Relaxed structures from a DFT study of the reaction ZnEt2 → ZnEt* + Et* (dissociative adsorption) on bare Re(0001)

They can include metastable forms and reference structures, such as a clean host or a free molecule. Learned potentials proposed many of the starting structures, and made any amorphous part.

A slab (C4H10Re64Zn), relaxed in r2SCAN+rVV10 with the first 32 atoms held:
79
Lattice="11.006 0 0 -5.503 9.5315 0 0 0 25" pbc="T T F"
Re 0 1.589 6
Re 2.752 1.589 6
Re 5.503 1.589 6
Re 8.255 1.589 6
Re -1.376 3.971 6
Re 1.376 3.971 6
Re 4.127 3.971 6
Re 6.879 3.971 6
Re -2.752 6.354 6
Re 0 6.354 6
Re 2.752 6.354 6
Re 5.503 6.354 6
Re -4.127 8.737 6
Re -1.376 8.737 6
Re 1.376 8.737 6
Re 4.127 8.737 6
Re 1.376 0.794 8.226
Re 4.127 0.794 8.226
Re 6.879 0.794 8.226
Re 9.63 0.794 8.226
Re 0 3.177 8.226
Re 2.752 3.177 8.226
Re 5.503 3.177 8.226
Re 8.255 3.177 8.226
Re -1.376 5.56 8.226
Re 1.376 5.56 8.226
Re 4.127 5.56 8.226
Re 6.879 5.56 8.226
Re -2.752 7.943 8.226
Re 0 7.943 8.226
Re 2.752 7.943 8.226
Re 5.503 7.943 8.226
Re 0 1.587 10.518
Re 2.758 1.59 10.536
Re 5.499 1.59 10.528
Re 8.256 1.588 10.523
Re -1.375 3.972 10.517
Re 1.369 3.974 10.508
Re 4.127 3.975 10.537
Re 6.882 3.976 10.507
Re -2.748 6.368 10.535
Re 0.004 6.358 10.515
Re 2.757 6.356 10.522
Re 5.497 6.355 10.514
Re -4.117 8.736 10.535
Re 1.381 8.737 10.51
Re 4.129 8.738 10.517
Re -1.375 8.74 10.562
Re 1.346 0.811 12.598
Re 6.897 0.805 12.587
Re 9.633 0.789 12.618
Re 0.009 3.18 12.614
Re 2.721 3.187 12.622
Re 5.531 3.182 12.616
Re 8.248 3.182 12.616
Re -1.378 5.523 12.595
Re 6.874 5.545 12.592
Re 1.377 5.556 12.602
Re 4.129 5.555 12.618
Re 0.033 7.915 12.625
Re 2.745 7.941 12.604
Re 5.487 7.944 12.59
Re 4.123 0.835 12.679
Re -2.779 7.929 12.714
C -1.339 8.692 14.324
H 4.298 0.244 14.645
H -3.315 7.605 14.626
H -0.343 8.236 14.626
Zn 4.113 2.757 14.828
C -2.437 8.082 15.187
H -2.057 7.258 15.79
H -2.922 8.839 15.804
H 6.476 3.715 16.51
H 5.243 4.965 16.58
C 4.448 2.939 16.746
C 5.531 3.991 16.987
H 4.745 1.968 17.156
H 3.508 3.22 17.231
H 5.732 4.131 18.054

A slab (C4H10Re64Zn), relaxed in r2SCAN+rVV10 with the first 32 atoms held:
79
Lattice="11.006 0 0 -5.503 9.5315 0 0 0 25" pbc="T T F"
Re 0 1.589 6
Re 2.752 1.589 6
Re 5.503 1.589 6
Re 8.255 1.589 6
Re -1.376 3.971 6
Re 1.376 3.971 6
Re 4.127 3.971 6
Re 6.879 3.971 6
Re -2.752 6.354 6
Re 0 6.354 6
Re 2.752 6.354 6
Re 5.503 6.354 6
Re -4.127 8.737 6
Re -1.376 8.737 6
Re 1.376 8.737 6
Re 4.127 8.737 6
Re 1.376 0.794 8.226
Re 4.127 0.794 8.226
Re 6.879 0.794 8.226
Re 9.63 0.794 8.226
Re 0 3.177 8.226
Re 2.752 3.177 8.226
Re 5.503 3.177 8.226
Re 8.255 3.177 8.226
Re -1.376 5.56 8.226
Re 1.376 5.56 8.226
Re 4.127 5.56 8.226
Re 6.879 5.56 8.226
Re -2.752 7.943 8.226
Re 0 7.943 8.226
Re 2.752 7.943 8.226
Re 5.503 7.943 8.226
Re 2.755 1.593 10.543
Re 5.508 1.59 10.509
Re 8.256 1.591 10.51
Re -1.38 3.975 10.511
Re 1.375 3.98 10.51
Re 4.128 3.975 10.518
Re 6.876 3.972 10.523
Re -2.753 6.354 10.514
Re -0.002 6.355 10.523
Re 2.752 6.355 10.515
Re 5.505 6.361 10.513
Re -1.373 8.733 10.511
Re 1.374 8.737 10.518
Re 4.126 8.746 10.529
Re -4.129 8.753 10.547
Re 0.008 1.579 10.563
Re 4.125 0.783 12.608
Re 6.884 0.805 12.594
Re 0.004 3.223 12.591
Re 2.733 3.184 12.629
Re 5.494 3.165 12.62
Re 8.261 3.178 12.607
Re 4.122 5.541 12.599
Re -1.378 5.57 12.61
Re 1.382 5.564 12.606
Re 6.889 5.552 12.607
Re 2.733 7.936 12.597
Re 5.505 7.915 12.596
Re -2.739 7.951 12.603
Re -0.002 7.956 12.606
Re 9.644 0.794 12.655
Re 1.328 0.782 12.784
C 0.023 0.488 14.605
H 9.901 0.733 14.62
Zn 2.955 1.654 14.847
H 5.403 7.781 14.769
H 0.359 1.304 15.258
C 5.66 8.693 15.358
H -4.323 8.547 15.706
H 4.978 8.644 16.215
H 5.234 0.574 16.552
H -1.555 8.917 16.654
C 3.247 1.455 16.769
C 4.278 0.356 17.035
H 3.587 2.417 17.163
H 2.294 1.229 17.257
H 4.475 0.235 18.105

A slab (C4H10Re64Zn), relaxed in r2SCAN+rVV10 with the first 32 atoms held:
79
Lattice="11.006 0 0 -5.503 9.5315 0 0 0 25" pbc="T T F"
Re 0 1.589 6
Re 2.752 1.589 6
Re 5.503 1.589 6
Re 8.255 1.589 6
Re -1.376 3.971 6
Re 1.376 3.971 6
Re 4.127 3.971 6
Re 6.879 3.971 6
Re -2.752 6.354 6
Re 0 6.354 6
Re 2.752 6.354 6
Re 5.503 6.354 6
Re -4.127 8.737 6
Re -1.376 8.737 6
Re 1.376 8.737 6
Re 4.127 8.737 6
Re 1.376 0.794 8.226
Re 4.127 0.794 8.226
Re 6.879 0.794 8.226
Re 9.63 0.794 8.226
Re 0 3.177 8.226
Re 2.752 3.177 8.226
Re 5.503 3.177 8.226
Re 8.255 3.177 8.226
Re -1.376 5.56 8.226
Re 1.376 5.56 8.226
Re 4.127 5.56 8.226
Re 6.879 5.56 8.226
Re -2.752 7.943 8.226
Re 0 7.943 8.226
Re 2.752 7.943 8.226
Re 5.503 7.943 8.226
Re -0.003 1.59 10.523
Re 2.751 1.591 10.513
Re 5.5 1.592 10.521
Re 8.255 1.59 10.517
Re -1.378 3.972 10.517
Re 1.374 3.973 10.519
Re 6.88 3.97 10.524
Re -2.757 6.355 10.52
Re -0.003 6.366 10.54
Re 2.752 6.356 10.51
Re 5.502 6.356 10.519
Re -4.129 8.736 10.51
Re 1.362 8.736 10.534
Re 4.126 8.739 10.515
Re 4.128 3.974 10.55
Re -1.376 8.739 10.559
Re 1.355 0.806 12.585
Re 4.133 0.841 12.637
Re 6.908 0.814 12.594
Re 9.626 0.788 12.62
Re 0.006 3.185 12.613
Re 2.733 3.157 12.622
Re 5.519 3.171 12.636
Re 8.243 3.182 12.611
Re -1.375 5.522 12.601
Re 1.383 5.544 12.602
Re 4.129 5.593 12.619
Re 6.875 5.556 12.615
Re -2.788 7.915 12.628
Re 2.767 7.944 12.587
Re 5.509 7.944 12.602
Re 0.028 7.928 12.713
C -1.403 8.745 14.319
H 3.982 0.297 14.633
H 0.553 7.612 14.624
H -2.402 8.298 14.622
Zn 4.08 4.028 14.798
C -0.316 8.112 15.18
H -0.712 7.298 15.787
H 0.19 8.858 15.795
H 1.568 5.1 16.046
H 2.76 6.386 16.205
C 3.55 4.399 16.645
C 2.427 5.437 16.638
H 3.22 3.465 17.107
H 4.419 4.755 17.204
H 2.06 5.65 17.649

A slab (C4H10Re64Zn), relaxed in r2SCAN+rVV10 with the first 32 atoms held:
79
Lattice="11.006 0 0 -5.503 9.5315 0 0 0 25" pbc="T T F"
Re 0 1.589 6
Re 2.752 1.589 6
Re 5.503 1.589 6
Re 8.255 1.589 6
Re -1.376 3.971 6
Re 1.376 3.971 6
Re 4.127 3.971 6
Re 6.879 3.971 6
Re -2.752 6.354 6
Re 0 6.354 6
Re 2.752 6.354 6
Re 5.503 6.354 6
Re -4.127 8.737 6
Re -1.376 8.737 6
Re 1.376 8.737 6
Re 4.127 8.737 6
Re 1.376 0.794 8.226
Re 4.127 0.794 8.226
Re 6.879 0.794 8.226
Re 9.63 0.794 8.226
Re 0 3.177 8.226
Re 2.752 3.177 8.226
Re 5.503 3.177 8.226
Re 8.255 3.177 8.226
Re -1.376 5.56 8.226
Re 1.376 5.56 8.226
Re 4.127 5.56 8.226
Re 6.879 5.56 8.226
Re -2.752 7.943 8.226
Re 0 7.943 8.226
Re 2.752 7.943 8.226
Re 5.503 7.943 8.226
Re -0.003 1.591 10.523
Re 2.751 1.591 10.512
Re 5.501 1.592 10.521
Re 8.255 1.59 10.517
Re -1.378 3.972 10.516
Re 1.374 3.973 10.518
Re 4.128 3.975 10.55
Re 6.881 3.97 10.523
Re -2.756 6.355 10.519
Re -0.002 6.366 10.54
Re 2.753 6.356 10.51
Re 5.502 6.356 10.519
Re -4.128 8.735 10.51
Re 1.362 8.736 10.534
Re 4.125 8.739 10.515
Re -1.375 8.739 10.559
Re 1.355 0.806 12.585
Re 4.133 0.839 12.637
Re 6.908 0.814 12.594
Re 9.627 0.787 12.62
Re 0.007 3.185 12.614
Re 2.733 3.156 12.62
Re 5.518 3.172 12.636
Re 8.244 3.182 12.612
Re -1.374 5.521 12.6
Re 1.384 5.543 12.603
Re 4.131 5.593 12.62
Re 6.877 5.557 12.614
Re -2.787 7.915 12.628
Re 2.767 7.944 12.587
Re 5.509 7.944 12.601
Re 0.029 7.927 12.713
C -1.403 8.743 14.321
H 3.985 0.295 14.635
H 0.557 7.613 14.62
H -2.403 8.298 14.625
Zn 4.066 4.033 14.801
C -0.314 8.107 15.179
H -0.709 7.288 15.781
H 0.19 8.85 15.798
H 1.513 5.011 16.047
H 2.654 6.343 16.195
C 3.52 4.392 16.647
C 2.358 5.386 16.635
H 3.228 3.448 17.115
H 4.374 4.785 17.205
H 1.986 5.59 17.645

A slab (C4H10Re64Zn), relaxed in r2SCAN+rVV10 with the first 32 atoms held:
79
Lattice="11.006 0 0 -5.503 9.5315 0 0 0 25" pbc="T T F"
Re 0 1.589 6
Re 2.752 1.589 6
Re 5.503 1.589 6
Re 8.255 1.589 6
Re -1.376 3.971 6
Re 1.376 3.971 6
Re 4.127 3.971 6
Re 6.879 3.971 6
Re -2.752 6.354 6
Re 0 6.354 6
Re 2.752 6.354 6
Re 5.503 6.354 6
Re -4.127 8.737 6
Re -1.376 8.737 6
Re 1.376 8.737 6
Re 4.127 8.737 6
Re 1.376 0.794 8.226
Re 4.127 0.794 8.226
Re 6.879 0.794 8.226
Re 9.63 0.794 8.226
Re 0 3.177 8.226
Re 2.752 3.177 8.226
Re 5.503 3.177 8.226
Re 8.255 3.177 8.226
Re -1.376 5.56 8.226
Re 1.376 5.56 8.226
Re 4.127 5.56 8.226
Re 6.879 5.56 8.226
Re -2.752 7.943 8.226
Re 0 7.943 8.226
Re 2.752 7.943 8.226
Re 5.503 7.943 8.226
Re 2.752 1.586 10.516
Re 5.504 1.592 10.519
Re 8.254 1.584 10.519
Re -1.366 3.963 10.539
Re 1.368 3.961 10.534
Re 4.129 3.973 10.516
Re 6.879 3.97 10.517
Re -2.751 6.353 10.521
Re 0.001 6.357 10.516
Re 2.752 6.353 10.515
Re 5.503 6.351 10.523
Re -4.125 8.735 10.512
Re 1.376 8.735 10.522
Re 4.125 8.737 10.509
Re 0.002 1.587 10.56
Re -1.372 8.734 10.551
Re 1.419 0.775 12.636
Re 4.133 0.819 12.616
Re 6.875 0.792 12.613
Re 9.588 0.775 12.628
Re 2.782 3.194 12.593
Re 5.504 3.169 12.609
Re 8.224 3.198 12.599
Re -1.386 5.575 12.604
Re 1.384 5.573 12.587
Re 4.119 5.562 12.619
Re 6.888 5.562 12.613
Re -2.772 7.932 12.627
Re 0.021 7.927 12.641
Re 2.751 7.949 12.602
Re 5.506 7.92 12.585
Re 0 3.209 12.713
C -0.005 1.556 14.314
H 0.88 0.919 14.627
H 10.119 0.909 14.62
H 0.015 3.816 14.619
Zn -1.376 8.733 14.804
C -0.013 2.812 15.176
H -0.926 2.884 15.767
H 0.875 2.866 15.806
H 2.731 1.336 16.481
C -1.624 9.03 16.721
H -3.769 9.422 16.652
C 2.655 0.372 16.994
H -0.713 9.503 17.099
H -1.715 8.058 17.214
H 2.53 0.583 18.061

A slab (C4H10Re64Zn), relaxed in r2SCAN+rVV10 with the first 32 atoms held:
79
Lattice="11.006 0 0 -5.503 9.5315 0 0 0 25" pbc="T T F"
Re 0 1.589 6
Re 2.752 1.589 6
Re 5.503 1.589 6
Re 8.254 1.589 6
Re -1.376 3.971 6
Re 1.376 3.971 6
Re 4.127 3.971 6
Re 6.879 3.971 6
Re -2.752 6.354 6
Re 0 6.354 6
Re 2.752 6.354 6
Re 5.503 6.354 6
Re -4.127 8.737 6
Re -1.376 8.737 6
Re 1.376 8.737 6
Re 4.127 8.737 6
Re 1.376 0.794 8.226
Re 4.127 0.794 8.226
Re 6.879 0.794 8.226
Re 9.63 0.794 8.226
Re 0 3.177 8.226
Re 2.752 3.177 8.226
Re 5.503 3.177 8.226
Re 8.254 3.177 8.226
Re -1.376 5.56 8.226
Re 1.376 5.56 8.226
Re 4.127 5.56 8.226
Re 6.879 5.56 8.226
Re -2.752 7.943 8.226
Re 0 7.943 8.226
Re 2.752 7.943 8.226
Re 5.503 7.943 8.226
Re 2.756 1.588 10.51
Re 5.503 1.589 10.517
Re 8.268 1.586 10.535
Re -1.372 3.971 10.512
Re 1.378 3.976 10.511
Re 4.13 3.973 10.523
Re 6.876 3.974 10.519
Re 5.504 6.35 10.518
Re -2.75 6.353 10.533
Re -0.001 6.359 10.54
Re 2.752 6.353 10.517
Re -4.127 8.74 10.508
Re -1.371 8.735 10.536
Re 1.375 8.736 10.511
Re 4.132 8.749 10.536
Re 0.001 1.589 10.555
Re 1.413 0.766 12.626
Re 4.124 0.789 12.605
Re 6.863 0.793 12.592
Re -0.007 3.224 12.628
Re 2.772 3.189 12.585
Re 5.508 3.168 12.615
Re 8.224 3.197 12.597
Re -1.376 5.542 12.635
Re 1.369 5.558 12.606
Re 4.123 5.567 12.615
Re 6.892 5.566 12.615
Re 2.744 7.928 12.594
Re 5.503 7.904 12.598
Re -2.772 7.955 12.616
Re 0.02 7.955 12.648
Re 9.605 0.779 12.711
C 0.038 1.606 14.314
H 9.092 0.465 14.622
H 1.039 1.165 14.619
H 0.15 2.692 14.624
Zn -1.411 7.151 14.81
C 9.96 0.97 15.177
H 10.364 0.159 15.784
H 9.453 1.714 15.792
H -4.004 7.461 16.381
H -3.223 9.037 16.394
C -1.846 7.376 16.706
C -3.211 8.046 16.857
H -1.833 6.391 17.181
H -1.057 7.973 17.172
H -3.488 8.175 17.91
